{"formula": "Al3GaP2Sb2", "sg": "C2", "xc": "DFT-PBEsol", "directionally averaged hole effective mass (harmonic mean) [m_0]": 0.251, "polycrystalline shear modulus in the Voigt-Reuss-Hill approximation [GPa]": 37.21, "E_Hill [GPa]": 94.37, "highest Γ-point phonon frequency of the simulation cell [cm⁻¹]": 420.6, "ΔE_mix vs. I-42d Al2PSb and I-42d Ga2PSb [meV per atom]": 2.595, "Poisson's ratio ν_H in the Hill approximation": 0.268}
{"formula": "half-Heusler TiPtGe", "sg": "F-43m", "case": "+2% uniaxial strain along [001]", "xc": "PET-OMat-S (machine-learned potential)", "lowest ω_opt(Γ) (< 0 if imaginary) [cm⁻¹]": 184.8}